r2SCAN on HSE06 geometries gives S incorporated on the O sublattice in indium gallium zinc oxide (InGaZnO4) (P2/m) (Ga and Zn ordered in rows, charge +1, spin 1/2, on the O site with 2 Ga and 2 Zn at a mean 2.03 Å, about Cs symmetry, nucleus: O with 2 Ga at 1.89 Å and 1 Zn at 2.02 Å, 2.92 Å from the atom with the most spin) (remark: this charge is never the stable one; in a test radical the isotropic part was over 25% off the all-electron value) a Fermi contact hyperfine coupling a_iso of ¹⁷O of -15.3 MHz and a ¹⁷O dipolar hyperfine coupling T (A∥ = a_iso + 2T) of -6.44 MHz.

DD-PBE0 on HSE06 geometries predicts that C on Si's site next to a vacancy of O in alpha-quartz SiO2 (P3221) (charge +1, spin 1/2, about C1 symmetry, nucleus: O with 2 Si at 1.62 Å, 1.62 Å from the atom with the most spin, the lower in isotropic coupling's size of 2 such) (remark: this charge is never the stable one) has a Fermi contact hyperfine coupling a_iso of ¹⁷O of -87.0 MHz, a ¹⁷O dipolar hyperfine coupling T (A∥ = a_iso + 2T) of -7.09 MHz, a ¹⁷O nuclear quadrupole coupling e²Qq/h of -5.54 MHz and a Voronoi spin population of the atom of 0.051 electrons.

DD-PBE0 on HSE06 geometries predicts that a pair made of Mg incorporated on the Al sublattice and the H interstitial in alpha-Al2O3 (charge -1, spin 1/2, about C3 symmetry, nucleus: O with 3 Al at 1.82 to 1.91 Å and 1 Mg at 1.99 Å, 2.1 Å from the atom with the most spin, mean of 3 alike) (remark: this charge is never the stable one) has a Fermi contact hyperfine coupling a_iso of ¹⁷O of -33.7 MHz, a ¹⁷O dipolar hyperfine coupling T (A∥ = a_iso + 2T) of -8.14 MHz and a Voronoi spin population of the atom of 0.043 electrons.

DD-PBE0 on HSE06 geometries predicts that interstitial Cu in monoclinic HfO2 (P21/c) (charge +2, spin 1/2, about Ci symmetry, nucleus: O with 1 Cu at 1.90 Å and 3 Hf at 2.14 to 2.20 Å, 1.9 Å from the atom with the most spin, mean of 2 alike) has a Fermi contact hyperfine coupling a_iso of ¹⁷O of -31.7 MHz, a ¹⁷O dipolar hyperfine coupling T (A∥ = a_iso + 2T) of -17.0 MHz, a ¹⁷O nuclear quadrupole coupling e²Qq/h of -3.36 MHz and a Voronoi spin population of the atom of 0.093 electrons.